Computed values

Task: estimate the r2SCAN result for AcRhPO (P4/nmm).
Answer: mean interband ε″ (800–2500 nm) 4.4

Q: What does r2SCAN give for BaPd5In2 (Immm)?
A: The mean interband ε″ (800–2500 nm) is 30.

Task: estimate the r²SCAN+rVV10 result for La3IrNSe (P21/m).
Answer: mean interband ε″ (800–2500 nm) 6.5

Q: What does r2SCAN give for Zr5Ru4Cu (P4/mmm)?
A: The mean interband ε″ (800–2500 nm) is 34.

Task: estimate the r2SCAN result for Sc2MgCu2Au2Al (P-4m2).
Answer: mean interband ε″ (800–2500 nm) 36

Task: estimate the r2SCAN result for Hf2ZrNiIr2Al3 (Amm2).
Answer: mean interband ε″ (800–2500 nm) 29

Task: estimate the r2SCAN result for HfCo6P4 (P-6m2).
Answer: mean interband ε″ (800–2500 nm) 28

Task: estimate the r2SCAN result for Sc2InSb (I-4m2).
Answer: mean interband ε″ (800–2500 nm) 24

Q: What does r2SCAN give for BaAg10In2 (Fmmm)?
A: The mean interband ε″ (800–2500 nm) is 57.

Task: estimate the r2SCAN result for MgCuSi (C2/m).
Answer: mean interband ε″ (800–2500 nm) 21

Q: What does r²SCAN+rVV10 give for La4SbNSe2 (Cmcm)?
A: The mean interband ε″ (800–2500 nm) is 10.

Task: estimate the r2SCAN result for V2C (Pnma).
Answer: mean interband ε″ (800–2500 nm) 46